Formula, Symmetry, System, Method, Remark, Result, measured
monoclinic Ta₂WCN₂, "Pm, #6", uniaxial strain ε = +3.6% along [001], r2SCAN+rVV10, -, density of states within about 0.2 eV of the Fermi level 0.136 states/eV per atom, -
L12 TaIr₃, -, -, LDA, -, density of states within about 0.2 eV of the Fermi level 0.357 states/eV per atom; mean Fermi velocity 6.247 10⁵ m/s, -
Hf2CS2, I4/mmm, -, PBE+D3(BJ), doubtful, density of states within about 0.2 eV of the Fermi level 0.075 states/eV per atom, -
L12 NbCo3, Pm-3m, -, PBE, -, density of states within about 0.2 eV of the Fermi level 0.963 states/eV per atom; mean Fermi velocity 2.638 10⁵ m/s; shear modulus (Hill average) 135.4 GPa; Young's modulus (Hill average) 342.6 GPa; elastic constant C11 374.3 GPa; elastic constant C12 177.8 GPa, -
trigonal As₂AlNP₂, "P3m1, #156", -, r2SCAN+rVV10, -, density of states within about 0.2 eV of the Fermi level 0.362 states/eV per atom, -
2H-NbS₂, "P6₃/mmc, #194", under 2 GPa pressure, rev-vdW-DF2, -, density of states within about 0.2 eV of the Fermi level 0.880 states/eV per atom, -
trigonal Si₂CGe, "P3m1, #156", under 4 GPa pressure, PBE, -, density of states within about 0.2 eV of the Fermi level 0.269 states/eV per atom, -
cubic Ag, "Fm3̄m, #225", -, LDA, -, density of states within about 0.2 eV of the Fermi level 0.256 states/eV per atom; mean Fermi velocity 14.37 10⁵ m/s; shear modulus (Hill average) 38.12 GPa; Young's modulus (Hill average) 104.8 GPa; elastic constant C11 165.9 GPa; elastic constant C12 125.5 GPa, "shear modulus = 29 GPa (polycrystal, cast block, average over directions, torsion), Young's modulus = 83 GPa (fcc), C11 = 120 GPa (fcc, single crystal, 298 K), C12 = 89.4 GPa (single crystal)"